First-principles data

Calculations on the conversion of adsorbed CH2CH and adsorbed oxygen into adsorbed C2H2 and adsorbed OH on Ir(100) with harmonic transition-state theory on rev-vdW-DF2 (remark: this method missed its lab check on barriers) yield a log10 of the forward rate constant in s⁻¹ at 200 °C, per site at unit coverages of 3.2, a log10 of the forward rate constant in s⁻¹ at 300 °C, per site at unit coverages of 4.9, a log10 of the forward rate constant in s⁻¹ at 400 °C, per site at unit coverages of 6.2 and a base-10 logarithm of the per-site reverse rate constant in s⁻¹ at 300 °C and unit coverages of -1.2.
Calculations on an interstitial O2 molecule in a-InZnO with In:Zn = 1:2 (at a site beside a void where it rests at charge 0 as a triplet O2 molecule, with O bonded to Zn at 2.25 Å, Zn at 2.41 Å, and O bonded to no metal, Fermi level at the conduction band minimum, against O2 gas) with HISS (remark: a learned potential made the glass; not checked against measurements, and a related check on crystals missed; without dispersion; one site in one model; includes a lasting rearrangement of the glass) yield an energy of formation for charge state -1 of 0.24 eV.
With rev-vdW-DF2//r2SCAN+rVV10, we obtain for the ligand transfer F* + SiHCl(CH3)2 → Cl* + SiHF(CH3)2, which hands Cl to a top Zr atom (originally bonded to 6 F) on non-crystalline ZrF4 (lateral cell area of 1.39 nm²) (remark: not checked against measurements; one site of one small amorphous model) an E_ads before reaction (negative = bound) of -0.56 eV, a ΔE_rxn (separated reactants → separated products) of -0.08 eV, a reaction energy from the separated reactants to the adsorbed products, before desorption of -0.65 eV and a desorption energy (E_des) of the gas-phase product of 0.56 eV.
With DFT (PBEsol), we obtain for BaZrO3 (perovskite, 8 f.u. cell, 1 Ta in place of Zr, 1 N in place of O) (minimum-energy configuration among those sampled, fully optimized, P4 symmetry, a ≤ b ≤ c in pseudocubic notation) (remark: not checked against measurements) a lattice parameter a of 4.157 Å, a b-axis lattice constant of 4.157 Å, a cell parameter along the c axis of 4.192 Å, a formula unit volume V_fu of 72.44 Å^3 and a mean octahedron–anion–octahedron bond angle of 173.6 deg.
Calculations on the reaction O-H* + O-Cu(acac)* → (O)2Cu* + Hacac (later ligand exchange; following O-H* + Cu(acac)2 → O-Cu(acac)* + Hacac; the grafted Cu is bonded to one O and one OH of the surface) on a-SiO2 surface, OH coverage 4.1 nm⁻² (1.45 nm² slab cell) with r2SCAN+rVV10 (remark: not checked against measurements; may be largely strain; one patch of a glass that a learned potential made) yield a ΔE_rxn (separated products) of 1.95 eV, a reaction energy with products still adsorbed of 0.80 eV and an E_des of the gaseous product of 1.15 eV.
Calculations on a Mo atom (bonded to 1 H at 1.84 Å and 10 Mo at 2.63 to 3.17 Å; bonded to the added H; 2.0 Å into the electrode from the electrode's outer plane) at interstitial H (3.3 Å into the electrode from the electrode's outer plane) in a stack of monoclinic HfO2(010) between Mo(110) electrodes with 5.6 more O per nm² with PBEsol ΔSCF on r2SCAN geometries (remark: atoms' shifts narrowly missed their lab check; one small model of the interface) yield a change in the same atom's Mo 3d binding energy on introducing the defect of -0.01 eV, a Mo 3d initial-state shift referenced to the same atom without the defect of 0.02 eV and a final-state (screening) contribution to the Mo 3d binding energy shift relative to the same atom in the defect-free structure of -0.03 eV.
Calculations on an In atom (bonded to 5 O; to 6 O without the defect; 2.05 Å from the defect) at an O vacancy (charge 0; the missing O was bonded to 2 In and 2 Zn; nearest metals Zn at 1.5 Å, In at 1.9 Å, In at 2.0 Å, Zn at 2.9 Å and Zn at 3.5 Å) in a-In–Ga–Zn–O with cation ratio In:Ga:Zn = 5:1:3 with DFT (r2SCAN) (remark: not checked against measurements; a learned potential made the glass; the structure isn't a minimum in HSE06; with the core hole its sign may differ) yield an initial-state chemical shift of the In 1s binding energy from its mean in the defect-free film of 0.23 eV and a change in the atom's initial-state In 1s binding energy on introducing the defect of 0.44 eV.
With optB88-vdW//rev-vdW-DF2, we obtain for the reaction CH3CH2OH* → CH2CH2OH* + H* on Mo(110) precovered with 3.6 PF3 per nm² (1.12 nm² cell) (remark: the same calculation in rev-vdW-DF2 missed its lab check on clean surfaces' barriers) an E_a from the adsorbed reactant of 0.77 eV, a reverse activation barrier from the separately adsorbed products of 1.22 eV and a difference in gas-referenced transition-state energy between the covered and clean surfaces (covered − clean) of -0.38 eV.
With DFT (r2SCAN), we obtain for 4H-SiC (P63mc) at a substitutional V doping level of 7.6×10²⁰/cm³ (1.56% of Si lattice sites) (neutral dopants periodically arranged on quasi-cubic sites (4 C neighbors, C_s symmetry), undoped lattice constants from r2SCAN, SOC omitted) (remark: not checked against measurements; another form is close in energy, and other methods may prefer it) a computed centre of gravity of the minority-spin impurity band in the band gap above the top of the valence band of 2.43 eV, a computed low-energy edge of the spin-minority impurity band (IB) in the forbidden gap, measured from the VB top of 2.38 eV, a computed minority-spin in-gap impurity band maximum above the valence band edge of 2.47 eV, an occupancy of the minority-spin in-gap impurity band of 0.0 %, a fraction of the minority-spin in-gap impurity band localized on V of 84 % and a weight of the minority-spin in-gap impurity band on the neighbors of V of 2 %.
With r2SCAN+rVV10, we obtain for isolated Ta(ads) at step B (triangular microfacet) of Hf(0001) (remark: this method missed its lab check on barriers; the adatom is metastable, as it's lower once it enters or rearranges the surface; the slab's magnetism may be an artefact) a terrace migration energy for hopping, upper terrace of 0.088 eV, an edge-diffusion activation barrier at the lower step edge (hop mechanism) of 0.149 eV, an activation energy for hopping down over the step edge, starting at the upper edge of 1.680 eV, an Ehrlich–Schwoebel barrier for hopping (step-descent saddle energy minus terrace saddle energy) of 1.610 eV, a step-down diffusion barrier via atomic exchange, relative to the upper-edge site of 0.146 eV and an excess energy of the exchange-descent transition state over the terrace-diffusion transition state of 0.076 eV.
Calculations on CHF3 adsorbed on Ge(100)-(2×1) with one OH and one H per dimer, all OH on the same side of the row (not dissociated, surface concentration 0.78E14 cm-2) with r2SCAN+rVV10 yield a Bader charge on the adsorbate (net, positive for electron loss) of -0.03 e and a vacuum level shift upon adsorption of 0.01 eV.
Calculations on an O atom (bonded to 4 Zn; 3.19 Å from the defect) at an O vacancy with one H 3.5 Å away (charge -1; as H on metal; the missing O was bonded to 3 In and 1 Zn; the metals nearest to the vacant site are Zn at 1.5 Å, Zn at 1.7 Å, Zn at 1.8 Å, Zn at 2.4 Å and Zn at 3.2 Å) in amorphous InGaZnO4 (a-InGaZnO4) with DFT (r2SCAN) (remark: not checked against measurements; a learned potential made the glass; metals trap two of the electrons, and in HSE06 such forms are almost never as stable as charge +1; includes a lasting rearrangement of the glass; without the cell's charged background, about 0.2 eV higher per unit of positive charge; with the core hole its sign may differ) yield an initial-state chemical shift of the O 1s binding energy from its mean in the defect-free film of 0.23 eV and a change in the atom's initial-state O 1s binding energy on introducing the defect of 0.09 eV.
With DFT (r2SCAN), we obtain for ZrO2:(Al,Ta) in the polar Pca2₁ phase, on 6.25% and 6.25% of cation sites respectively ((001) film, 0% biaxial strain, Zr28Al2Ta2O64 SQS cell, homogeneous polarization switching with polar and spacer layers interchanged) (remark: not checked against measurements) an energy of the switched state referenced to the as-built state, dopants staying on the same sites of 8.5 meV per formula unit and a spontaneous polarisation along c, taken as half the switched charge of 43.2 μC cm⁻².
With harmonic transition-state theory on RPBE//rev-vdW-DF2, we obtain for the reaction cyclo[CH2CHCHCHCHCHCHCH]* → cyclo[CHCHCHCHCHCHCHCH]* + H* on Al/Cu-terminated η2-CuAl(001) (axes b < c < a) a decadic logarithm of the forward rate coefficient in s⁻¹ at 200 °C of 6.2, a decadic logarithm of the forward rate coefficient in s⁻¹ at 300 °C of 7.6, a decadic logarithm of the forward rate coefficient in s⁻¹ at 400 °C of 8.5 and a base-10 logarithm of the per-site reverse rate constant in s⁻¹ at 300 °C and unit coverages of 4.6.
With r2SCAN+rVV10, we obtain for the reaction W-O + H2S → W-SH + H-O of one molecule with one W-O bond in amorphous WO3 (at one 1.7 Å bond picked for a low product, with the attacked W bonded to 4 O, and the leaving O to 1 W) (remark: a learned potential made the glass; other bonds change too; its cells are open ones, with large voids) a ZPVE contribution to the reactant-complex energy (w.r.t. the infinitely separated molecule and glass) of 0.09 eV.
Calculations on the protonolysis reaction SiH3N(CH3)2(g) + (CH3)3CNH2(g) → SiH3NHC(CH3)3(g) + HN(CH3)2(g) with transition-state theory with Eckart tunneling on ωB97M-V//ωB97X-D3(BJ) (remark: this method missed its lab check on rates) yield a log10 of the bimolecular rate constant in cm³/(molecule·s) at 100 °C (high-pressure limit) of -30.3, a log10 of the bimolecular rate constant in cm³/(molecule·s) at 200 °C (high-pressure limit) of -27.4, a log10 of the bimolecular rate constant in cm³/(molecule·s) at 300 °C (high-pressure limit) of -25.4 and a log10 of the bimolecular rate constant in cm³/(molecule·s) at 400 °C (high-pressure limit) of -24.0.
Calculations on vacancy-mediated cadmium diffusion in ZrSi2 (Cmcm) (substitutional on the Si site, bound to V_Si, lattice parameters c < a < b) with DFT (r2SCAN) yield a Bader charge on Cd in the most stable configuration of -0.20 e, a μ(Cd) in the lowest-energy state of 0 Bohr magnetons, a ΔV_rel (ground state) of 1.9 Å^3, a shortest Cd-Si distance in the lowest-energy state of 2.67 Å and a shortest Cd-Zr distance in the lowest-energy state of 2.92 Å.
With ωB97M-V//ωB97X-D3(BJ), we obtain for the gas-phase dissociation MgCp(iPr) → MgCp + iPr (remark: not checked against measurements) a bond cleavage energy at 0 K of 2.30 eV.
With PBEsol + non-self-consistent spin-orbit coupling on rescaled r2SCAN geometries, we obtain for a free-standing 0.43 nm diameter [001] nanowire of PdSi (Pnma) (6 atoms per repeat, as Pd3Si3, 300 K, current along the wire) (remark: not checked against measurements; partly reconstructed from the ideal cut; gapped, so only thermal carriers conduct and the value is very unsure) a G_ball of 0.0001 G₀, a ballistic conductance per unit cross-sectional area of 0.000 ×10¹⁵ S/m², a ballistic conductance per unit area normalised by its bulk value of 0.0001 and a σ/σ_bulk (same constant τ) of 0.000.
Calculations on an isolated Cu atom on a WSe2 monolayer under 3% in-plane biaxial tensile strain with HSE06+D3(BJ)//r2SCAN+rVV10 (remark: the same calculation in r2SCAN+rVV10 missed its lab check on metal adatoms) yield an atomic adsorption energy with respect to the isolated atom (negative means binding) of -1.183 eV.
With LAK on r2SCAN geometries, we obtain for a Ga atom (neighbours O at 1.83 and 1.89 Å; H at 1.56 Å; nearest metal Zn at 2.54 Å; 1.56 Å from the defect) with the most spin in its sphere at an O vacancy with one H 2.5 Å away (charge 0; as H on metal; the missing O was bonded to 1 Ga and 2 Zn; the metals nearest to the vacant site are Ga at 1.6 Å, Zn at 1.7 Å, Zn at 2.3 Å, Ga at 3.2 Å and Ga at 3.4 Å) in gallium zinc oxide (amorphous, 1 Ga per 1 Zn) (remark: a learned potential made the glass; this form is never the stable one in HSE06) a s-projected atomic spin population (PAW sphere) of 0.039 electrons, a n_p↑ − n_p↓ within the atomic PAW sphere of 0.114 electrons and a d-projected spin population within the atomic PAW sphere of 0.013 electrons.
Calculations on wurtzite CdS (P63mc) with In on 6.25% of the Cd sites (1.2×10²¹ cm⁻³) (periodic array of neutral dopants, at the undoped r2SCAN+rVV10 lattice, no spin-orbit coupling) with HSE06 on r2SCAN geometries (remark: not checked against measurements; the mass is rough, as the band is strongly mixed) yield a ratio of doped to pristine band group velocity at the Fermi level, with supercell folding corrected for of 0.98.
Calculations on the gas-phase protolysis Cu(dmap)2 + CH3CH(CH3)OH → Cu(CH3CH(CH3)O)(dmap) + Hdmap (Hdmap: 1-dimethylamino-2-propanol, dmap: 1-dimethylamino-2-propoxide) with transition-state theory with Eckart tunneling on PW6B95-D3(BJ)//ωB97X-D3(BJ) (remark: the same calculation in ωB97M-V missed its lab check on rates; in ωB97M-V at 300 °C it's limited by the products' separation, so only an upper bound; overstated, as the saddle lies below the reactants) yield a log10 of the bimolecular rate constant in cm³/(molecule·s) at 100 °C (high-pressure limit) of -19.6, a log10 of the bimolecular rate constant in cm³/(molecule·s) at 200 °C (high-pressure limit) of -17.2, a log10 of the bimolecular rate constant in cm³/(molecule·s) at 300 °C (high-pressure limit) of -16.1 and a log10 of the bimolecular rate constant in cm³/(molecule·s) at 400 °C (high-pressure limit) of -16.0.
Calculations on Y on C's site in C (Fd-3m) (charge 0, spin 1/2, about Cs symmetry, nucleus: Y with 12 C at 1.94 to 2.65 Å, part of the defect, 1.94 Å from the atom with the most spin) with r2SCAN on HSE06 geometries (remark: hardly checked against measurements for such a metal; the orbital term is left out, and may be large; the isotropic part lacks core polarization) yield a ⁸⁹Y isotropic hyperfine coupling constant of 1.22 MHz and an axial component b of the ⁸⁹Y hyperfine tensor (where A∥ = a + 2b) of -20.9 MHz.
With LAK on r2SCAN geometries, we obtain for an O atom (bonded to 2 In and 1 Ga; 3.51 Å from the defect) at an O vacancy (charge +2; the missing O was bonded to 1 In and 2 Ga; nearest metals Ga at 2.1 Å, In at 2.3 Å, Ga at 2.4 Å, Ga at 3.0 Å and In at 3.5 Å) in indium gallium oxide (amorphous, 1 In per 1 Ga) (remark: such values missed their lab check; a learned potential made the glass) a C_Q (e²qQ/h) of ¹⁷O of 4.90 MHz.
With transition-state theory on r2SCAN+rVV10, we obtain for the reaction Si-O + HBr → Si-Br + H-O of one molecule with one Si-O bond in borophosphosilicate glass (Si28B6P4O75, B:P:Si = 3:2:14) (attack at Si 4-fold coordinated by O, leaving O linked to 1 B and 1 Si with a 140° bond angle, one 1.6 Å bond chosen for low product energy) (remark: not checked against measurements; the glass is a bond-switching model; rough, as the saddle's unstable mode wasn't resolved; no tunnelling or back reaction) a base-10 logarithm of the ZPE-inclusive rate prefactor in s⁻¹ at 25 °C of 10.3, a log10(k/s⁻¹) at 400 °C, with the molecule already next to the bond of -2.6, a log10 per-bond rate (s⁻¹, equilibrated with 1 bar of gas, 400 °C) of -7.2, a base-10 logarithm of the ZPE-inclusive rate prefactor in s⁻¹ at 400 °C of 10.8, a log10(k/s⁻¹) at 900 °C, with the molecule already next to the bond of 3.2 and a log10 per-bond rate (s⁻¹, equilibrated with 1 bar of gas, 900 °C) of -1.9.
With DFT (r2SCAN), we obtain for a Ga atom (bonded to 4 O; 3.71 Å from the defect) at interstitial H (charge -1; as H on metal; nearest metals Zn at 1.7 Å, Ga at 1.7 Å, Ga at 2.7 Å, Zn at 2.8 Å and Zn at 3.1 Å) in gallium zinc oxide (amorphous, 1 Ga per 2 Zn) (remark: such values missed their lab check; a learned potential made the glass; usually not the lowest form at this charge) a gallium-71 quadrupolar coupling C_Q of 13.7 MHz and an asymmetry η_Q of the quadrupole coupling tensor of 0.79.
Calculations on N on Si's site with added H near the interface of HfO2 on Si(001) (1.8 Å into the Si from interface 1, the upper (001) face of Si against HfO2) with HISS (remark: one site in one model; a metastable level in HSE06; the passivant doesn't stay bonded at the defect; includes a wider rearrangement of the stack; its depth differs with its charge; the same calculation in HSE06 missed its lab check) yield a -1/-2 trap level above the silicon valence band edge of 0.57 eV.
Calculations on an O atom (bonded to 3 Ga; 2.76 Å from the defect) at an O vacancy holding two H (charge +2; as one H on metal and a hydroxyl; the missing O was bonded to 1 In, 2 Ga and 1 Zn; nearest metals Ga at 1.8 Å, Ga at 2.3 Å, In at 2.4 Å, Zn at 2.8 Å and Ga at 3.4 Å) in amorphous In-Ga-Zn oxide (In:Ga:Zn = 2:3:1) with HSE06 on r2SCAN geometries (remark: such values missed their lab check; a learned potential made the glass) yield a C_Q (e²qQ/h) of ¹⁷O of 5.08 MHz.
Calculations on an ordered monolayer of the carboxylic acid C7HF5O2 (R-COOH → RCOO* + ½ H2, R = pentafluorophenyl) on clean Rh(111) (surface density 2.68 molecules per nm², 1 in each cell) with optB88-vdW on rev-vdW-DF2 geometries (remark: this kind of calculation missed its lab check; such changes were mostly too negative; noisy by about 0.05 eV) yield a coating-induced work function change of 0.14 eV.
With HSE06-D3(BJ)//r2SCAN+rVV10, we obtain for the etch step (*Si)2(*SiF)SiF + NF3(g) → (*Si)(*SiF)SiF2 + *Si(NF2) (NF3 breaking the Si-Si back bond) on F-terminated Si(100)-(2×1) (one F per dimer atom) (periodic slab with a lateral area of 1.18 nm²) (remark: not checked against measurements; other bonds change too) a reaction energy ΔE_r (product relative to isolated reactants) of -1.46 eV.
With hybrid DFT (HSE06), we obtain for a Si vacancy with added 4 H near the interface of SiO2 on the polar faces of 4H-SiC (0.7 Å inside 4H-SiC from interface 1, SiO2/4H-SiC on the (0001) Si face) (remark: one site in one model; its depth differs with its charge) a spin-only total magnetic moment of the supercell, charge state +1 of 1 Bohr magnetons and a Hirshfeld spin population of the most spin-polarized atom, C, charge state +1 of 0.54 Bohr magnetons.